DFT results

Within r2SCAN+SOC, ZnCoY2 (space group P21/m, monoclinic) is found to have a magnetocrystalline anisotropy constant of 0.12 MJ/m³ and a magnetic anisotropy energy (MAE) of 0.068 meV per magnetic atom.

Within r2SCAN+SOC, AlCo2Mg2 (space group Immm, orthorhombic) is found to have a magnetocrystalline anisotropy constant of 0.51 MJ/m³ and a magnetic anisotropy energy (MAE) of 0.12 meV per magnetic atom.

Within r2SCAN+SOC, CuPd4V (space group Pmmm, orthorhombic) is found to have a magnetocrystalline anisotropy constant of 0.038 MJ/m³ and a magnetic anisotropy energy (MAE) of 0.020 meV per magnetic atom.

Within r2SCAN+SOC, NiTeSe4 (space group C2/m, monoclinic) is found to have a magnetocrystalline anisotropy constant of 0.39 MJ/m³ and a magnetic anisotropy energy (MAE) of 0.33 meV per magnetic atom.

PdVTi4 (space group C2/m, monoclinic) was studied in r2SCAN+SOC, where its magnetocrystalline anisotropy constant equals 0.046 MJ/m³ and its magnetic anisotropy energy (MAE) equals 0.028 meV per magnetic atom.

Within r2SCAN+SOC, Pt4Ni4Fe (space group I4/mmm, tetragonal) is found to have a magnetocrystalline anisotropy constant of -0.87 MJ/m³ and a magnetic anisotropy energy (MAE) of -0.13 meV per magnetic atom.

Co9Ta2La (space group R-3m, rhombohedral) was studied in r2SCAN+SOC, where its magnetocrystalline anisotropy constant equals 0.89 MJ/m³ and its magnetic anisotropy energy (MAE) equals 0.10 meV per magnetic atom.

Within r2SCAN+SOC, TcCs2I5Cl (space group I4mm, tetragonal) is found to have a magnetocrystalline anisotropy constant of 0.93 MJ/m³ and a magnetic anisotropy energy (MAE) of 2.1 meV per magnetic atom.

Ni4Co3W (space group I4/mmm, tetragonal) was studied in r2SCAN+SOC, where its magnetocrystalline anisotropy constant equals 4.22 MJ/m³, its magnetic anisotropy energy (MAE) equals 0.34 meV per magnetic atom, its anisotropy field equals 12 T, its magnetic hardness parameter equals 2.71 and its theoretical (BH)_max equals 144 kJ/m³.

ZrMn2Pt9 (space group P4/mmm) was studied in r2SCAN+SOC, where its magnetocrystalline anisotropy constant equals 0.048 MJ/m³ and its magnetic anisotropy energy (MAE) equals 0.028 meV per magnetic atom.

Within r2SCAN+SOC, Ru4CoZr5 (space group P4/mmm, tetragonal) is found to have a magnetocrystalline anisotropy constant of 0.0047 MJ/m³ and a magnetic anisotropy energy (MAE) of 0.0051 meV per magnetic atom.

Within r2SCAN+SOC, Pt3CoFe (space group P21/m, monoclinic) is found to have a magnetocrystalline anisotropy constant of 0.81 MJ/m³, a magnetic anisotropy energy (MAE) of 0.18 meV per magnetic atom, an anisotropy field of 1.9 T, a magnetic hardness parameter of 0.95 and a theoretical (BH)_max of 224 kJ/m³.

Within r2SCAN+SOC, Co2MnW (space group P4/mmm, tetragonal) is found to have a magnetocrystalline anisotropy constant of 7.61 MJ/m³, a magnetic anisotropy energy (MAE) of 0.81 meV per magnetic atom, an anisotropy field of 12 T, a magnetic hardness parameter of 2.02 and a theoretical (BH)_max of 466 kJ/m³.

Within r2SCAN+SOC, Ru2MoV3 (space group P4/mmm, tetragonal) is found to have a magnetocrystalline anisotropy constant of 0.0097 MJ/m³ and a magnetic anisotropy energy (MAE) of 0.0049 meV per magnetic atom.

ZnMnZr2 (space group P4/mmm, tetragonal) was studied in r2SCAN+SOC, where its magnetocrystalline anisotropy constant equals -0.45 MJ/m³ and its magnetic anisotropy energy (MAE) equals -0.21 meV per magnetic atom.

Within r2SCAN+SOC, Al2Cu5Mn (space group P4/mmm, tetragonal) is found to have a magnetocrystalline anisotropy constant of 0.077 MJ/m³ and a magnetic anisotropy energy (MAE) of 0.048 meV per magnetic atom.

Within r2SCAN+SOC, CrPt5Sb (space group P4/mmm) is found to have a magnetocrystalline anisotropy constant of 13.3 MJ/m³, a magnetic anisotropy energy (MAE) of 9.8 meV per magnetic atom, an anisotropy field of 100 T, a magnetic hardness parameter of 12.24 and a theoretical (BH)_max of 22 kJ/m³.

Within r2SCAN+SOC, Cr2LiN3 (space group Cmcm, orthorhombic) is found to have a magnetocrystalline anisotropy constant of 0.062 MJ/m³ and a magnetic anisotropy energy (MAE) of 0.012 meV per magnetic atom.

Within r2SCAN+SOC, FeSr3N3 (space group Cmcm, orthorhombic) is found to have a magnetocrystalline anisotropy constant of 0.20 MJ/m³ and a magnetic anisotropy energy (MAE) of 0.16 meV per magnetic atom.

Within r2SCAN+SOC, TaFeRuIr (space group Pmmm) is found to have a magnetocrystalline anisotropy constant of 1.34 MJ/m³ and a magnetic anisotropy energy (MAE) of 0.48 meV per magnetic atom.

Within r2SCAN+SOC, AgFeS2 (silver iron disulfide) (space group I-42d, tetragonal) is found to have a magnetocrystalline anisotropy constant of 0.036 MJ/m³ and a magnetic anisotropy energy (MAE) of 0.019 meV per magnetic atom.

Within r2SCAN+SOC, AuVTi2C (space group P4/mmm, tetragonal) is found to have a magnetocrystalline anisotropy constant of 0.50 MJ/m³ and a magnetic anisotropy energy (MAE) of 0.22 meV per magnetic atom.

Within r2SCAN+SOC, Pd5Cr (space group P-62m, hexagonal) is found to have a magnetocrystalline anisotropy constant of -0.058 MJ/m³ and a magnetic anisotropy energy (MAE) of -0.032 meV per magnetic atom.

Within r2SCAN+SOC, Rh2MnZr3 (space group Cmmm, orthorhombic) is found to have a magnetocrystalline anisotropy constant of 0.053 MJ/m³, a magnetic anisotropy energy (MAE) of 0.035 meV per magnetic atom, an anisotropy field of 0.53 T, a magnetic hardness parameter of 1.03 and a theoretical (BH)_max of 12 kJ/m³.